First-principles data

mBEEF run on Zr2MoMg (P4/mmm) finished: enthalpy of formation = -0.04 eV per atom